Simulation summary

Within HSE06, LaFe3O4 (Pm-3n) (on the lattice of LaAg3O4) is found to have a theoretical E_gap of 0.00 eV.
Within PET-MAD-S 1.6 (machine-learned potential), ordered AlP₀.₂As₀.₈ (R3̄m) (+1.2% uniaxial deformation along [0001]) is found to have a mean atomic volume of 18.0 A^3/atom.
F₆InSb (R3̄) was studied in r2SCAN (remark: doubtful: two programs disagree under PBEsol), where its ν (Hill average) equals 0.136.
CdS₆Zn₅ (R3) was studied in HSE06, where its theoretical E_gap equals 3.10 eV.
Within HSE06, Au₂Nb₂Ta (I4/mmm) (in the Nb₂VAu₂ lattice) is found to have a theoretical E_gap of 0.00 eV.
FeRu3 (Pmm2) was studied in MACE-MPA-0 (machine-learned potential), where its mean atomic volume equals 13.3 A^3/atom.
Within r2SCAN, As₂O₇Si (P6₃/m) is found to have a hole conductivity effective mass (directional harmonic mean) of 2.876 m₀.
Within PBEsol, C₃Ge₄Si₅ (Cm) (under 4 GPa) (remark: doubtful: this method may have relaxed the cell to another structure than the given one) is found to have a density of states N(E) averaged over approximately E_F ± 0.4 eV of 0.276 states/eV per atom.
Within rVV10, C₄H₅N₃O₅ (P1̄) (under 2 GPa) (remark: doubtful) is found to have a hole conductivity effective mass (directional harmonic mean) of 3.044 m₀.
Mo4CrMn3 (P4/mmm) (+3% biaxial strain in the (001) plane) was studied in r2SCAN (remark: doubtful), where its mean atomic volume equals 14.5 A^3/atom.
LiPo₂Y (R3̄m) was studied in PET-MAD-S 1.6 (machine-learned potential), where its stiffness matrix element C44 equals 10.00 GPa, its ν (Hill average) equals 0.284, its longitudinal sound speed in the polycrystalline material equals 2.807 km s⁻¹, its shear sound speed (polycrystalline) equals 1.540 km s⁻¹ and its θ_D^el equals 163.4 K.
Within SevenNet-l3i5 (machine-learned potential), BaF₆Re (R3̄) is found to have a mean atomic volume of 23.8 A^3/atom.
MgNi5Sn (P4/mmm) was studied in PBEsol, where its bulk elastic modulus equals 147 GPa.
Nb₃O₆Sn (P6₃22) was studied in MACE-MPA-0 (machine-learned potential), where its lowest q = 0 optical phonon frequency ν_opt (minus sign if imaginary) equals 23.15 cm⁻¹.
Measurements on SnS2 (P-3m1) find a refractive index of 2.16 (along c). SnS2 (P-6m2) was studied in rev-vdW-DF2, where its reflectivity R(λ = 589 nm) equals 28.42 %, its index of refraction at 589 nm equals 2.927, its index of refraction at 193 nm equals 1.546 and its extinction coefficient at 193 nm equals 2.820.
Within r2SCAN, In2Al4PSb5 (P3m1) (on the lattice of In2Ga4PSb5) is found to have an average nearest-neighbour interatomic distance of 2.647 Å and a mean bond length between the Al site and its 4 nearest neighbours of 2.651 Å.
Within optB88-vdW, AuCuSb₂Sr₄ (P4/mmm) is found to have a theoretical E_gap of 0.23 eV.
AsIrTe (Pca2₁) was studied in PBEsol (remark: doubtful), where its average high-frequency dielectric constant equals 19.25 and its long-wavelength index of refraction (isotropic average) equals 4.388.
Within SevenNet-l3i5 (machine-learned potential), magnesium metaborate (MgB₂O₄) (I4/m) is found to have a formation enthalpy of -2.37 eV atom⁻¹.
Al₃AsGa₃N₅ (P3m1) was studied in SevenNet-0 (machine-learned potential), where its stiffness matrix element C44 equals 1.20 GPa and its ν (Hill average) equals 0.377.
Within LMBJ, AsK₃P₂ (C2/c) is found to have a theoretical E_g^dir of 1.111 eV.
NbSe₈Ti₃ (P6̄m2) was studied in r²SCAN+D3(BJ), where its formation enthalpy equals -1.13 eV atom⁻¹.
Ag₂Co₂CuNi (C2/m) was studied in HSE06, where its net magnetic moment μ equals 0.80 μ_B/atom.
Within MACE-MPA-0 (machine-learned potential), FeMnNi₅Pt (Amm2) is found to have a bulk elastic modulus of 203 GPa.